At the r2SCAN+rVV10 with HSE06 band edges level, MoSeS on MoTe2 (remark: this method failed a lab check: barrier for holes) shows a hole barrier from the lower sheet into the upper of 1.14 eV. According to r2SCAN+rVV10 with HSE06 band edges, an orthorhombic SrCaSn(001)/rhombohedral CaCO3(10-14) stack has a valence offset (film less substrate) of 5.99 eV and a conduction offset (film less substrate) of -0.527 eV. According to r2SCAN+rVV10 with HSE06 band edges, an orthorhombic Pb2OClF(010)/cubic BaSnO3(100) stack has a valence offset (film less substrate) of -0.129 eV and a conduction offset (film less substrate) of 0.623 eV. At the r2SCAN+rVV10 with HSE06 band edges level, a tetragonal Cu2HgSiTe4(001)/monoclinic GaTe(20-1) stack shows a valence offset (film less substrate) of 0.659 eV and a conduction offset (film less substrate) of -0.298 eV. According to r2SCAN+rVV10, ZnO(10−10) with an Os(0001) overlayer (remark: this method failed a lab check: a work of adhesion's change between two substrates) has a work of separation of 1.85 J/m², a work of adhesion (at most twice the metal's surface energy) of 1.85 J/m² and a contact angle of 120 degrees. According to r2SCAN+rVV10 with HSE06 band edges, monolayer ZrS3 on Cu(111) (remark: the sheet didn't stay whole; this method failed a lab check: a barrier's change between two contacts, against spectra) has an electron barrier of 0.173 eV and a hole barrier of 1.85 eV. At the r2SCAN level, a-SiO2/(Al,Sr)Ox/a-HfO2 (Al:Sr = 75:25 in the interlayer) (remark: a learned potential made the glass) shows a threshold shift of -0.218 V, an added thickness of 2.09 Å and an energy per cation from its crystalline oxide of -0.109 eV. According to r2SCAN+rVV10, the Bi(0001)/single-layer SnSe2 junction has a unrelaxed work of separation of 0.353 J/m², a spacing of 3.11 Å, a work function of the contact of 4.05 eV and a change of vacuum level on adding the sheet of 1.10 eV. According to r2SCAN+rVV10, Im-3m Li(110) on I4/mcm Ta5Si3(211) has a work of separation of 2.25 J/m², a shortest distance across of 2.45 Å and a contact potential of -1.12 eV. According to r2SCAN+rVV10 with HSE06 band edges, C2/c SrSiO3(10-1) on Pnma CuSbS2(001) has a valence offset (film less substrate) of -2.84 eV and a conduction offset (film less substrate) of 1.98 eV. According to r2SCAN+rVV10, tetragonal TeO2(110) covered by tetragonal NbAs(103), coincidence cell 3 (remark: this method failed a lab check: work of separation) has a work of separation of 0.946 J/m². At the r2SCAN+rVV10 level, tetragonal CuGaS2(110) covered by half-Heusler LiAlGe(110) shows a work of separation of 0.937 J/m², a shortest distance across of 2.36 Å and an interface dipole of -0.997 eV.